Calculated properties

bare NiAl(110), ordered monolayer of the phosphonic acid C6H7O3P (R-PO(OH)2 → RPO3* + H2, R = phenyl), 4.33 molecules per nm², 2 per cell; rev-vdW-DF2 (remark: this kind of calculation missed its lab check; such tilts were far too large); mean tilt of the tails from the surface normal 10 degrees
H-terminated Si(110) (one H per surface Si atom), ordered monolayer of the alkyne C20H38 (Si-H* + R-C≡CH → Si-CH=CHR*, R = octadecyl), molecules packed at 3.19 per nm², 2 to a cell; rev-vdW-DF2 (remark: this kind of calculation missed its lab check; such tilts were far too large); mean tilt of the tails from the surface normal 56 degrees
Ta-terminated (0001) face of θ-TaN, ordered monolayer of the phosphonic acid C18H39O3P (R-PO(OH)2 → RPO3H* + ½ H2, R = octadecyl), molecules packed at 3.84 per nm², 2 to a cell; rev-vdW-DF2 (remark: this kind of calculation missed its lab check; such tilts were far too large; a head's P has sunk onto the metal, so it's no plain phosphonate; a packing that reacted further is lower, so the layer may not last; a proton has passed between the heads, so the equation gives their average form); mean tilt of the tails from the surface normal 47 degrees
bare GaN(10-10), ordered monolayer of the phosphonic acid C12H24F3O3P (R-PO(OH)2 → RPO3H* + H*, R = 12,12,12-trifluorododecyl, H* on a surface anion), 2.43 molecules per nm², 2 per cell; rev-vdW-DF2 (remark: this kind of calculation missed its lab check; such tilts were far too large; protons moved, so the layer isn't quite the equation's product); mean tilt of the tails from the surface normal 63.5 degrees